Computed values

- silicon potassium oxide glass (Si0.87K0.13O1.805): r2SCAN+rVV10 (remark: a learned potential made the glass) harmonic heat capacity (500 K) 0.948 J/(g K), harmonic heat capacity (600 K) 1.01 J/(g K)
- amorphous As16Sn13Se71: r2SCAN+rVV10 (remark: a learned potential made the glass) harmonic heat capacity (100 K) 0.215 J/(g K), harmonic heat capacity (150 K) 0.252 J/(g K), harmonic heat capacity (200 K) 0.270 J/(g K), harmonic heat capacity (250 K) 0.280 J/(g K), harmonic heat capacity (300 K) 0.285 J/(g K), harmonic heat capacity (400 K) 0.291 J/(g K)
- Fe-B glass (35 at.% B, balance Fe): DFT (r2SCAN) (remark: a learned potential made the glass) harmonic heat capacity (100 K) 0.221 J/(g K), harmonic heat capacity (150 K) 0.334 J/(g K), harmonic heat capacity (200 K) 0.410 J/(g K), harmonic heat capacity (250 K) 0.463 J/(g K), harmonic heat capacity (300 K) 0.500 J/(g K), harmonic heat capacity (400 K) 0.545 J/(g K)
- amorphous Ta54Al29Ti17 oxide: r2SCAN+rVV10 (remark: a learned potential made the glass) harmonic heat capacity (500 K) 0.456 J/(g K), harmonic heat capacity (600 K) 0.475 J/(g K)
- W-N-Mo glass (39 at.% N and 5 at.% Mo, balance W): DFT (r2SCAN) (remark: a learned potential made the glass) harmonic heat capacity (100 K) 0.0988 J/(g K), harmonic heat capacity (150 K) 0.129 J/(g K), harmonic heat capacity (200 K) 0.151 J/(g K), harmonic heat capacity (250 K) 0.167 J/(g K), harmonic heat capacity (300 K) 0.179 J/(g K), harmonic heat capacity (400 K) 0.194 J/(g K)
- amorphous Ti48Zr29Si23 oxide: r2SCAN+rVV10 (remark: a learned potential made the glass) harmonic heat capacity (100 K) 0.223 J/(g K), harmonic heat capacity (150 K) 0.353 J/(g K), harmonic heat capacity (200 K) 0.456 J/(g K), harmonic heat capacity (250 K) 0.536 J/(g K), harmonic heat capacity (300 K) 0.598 J/(g K), harmonic heat capacity (400 K) 0.681 J/(g K)
- indium tin gallium zinc oxide glass (In0.84Sn0.06Ga0.05Zn0.05O1.505): r2SCAN+rVV10 (remark: a learned potential made the glass) harmonic heat capacity (100 K) 0.168 J/(g K), harmonic heat capacity (150 K) 0.243 J/(g K), harmonic heat capacity (200 K) 0.300 J/(g K), harmonic heat capacity (250 K) 0.340 J/(g K), harmonic heat capacity (300 K) 0.369 J/(g K), harmonic heat capacity (400 K) 0.404 J/(g K)
- silicon boron lithium oxide glass (B/(Si+B+Li) = 0.34, Li/(Si+B+Li) = 0.25): r2SCAN+rVV10 (remark: a learned potential made the glass) harmonic heat capacity (500 K) 1.17 J/(g K), harmonic heat capacity (600 K) 1.25 J/(g K)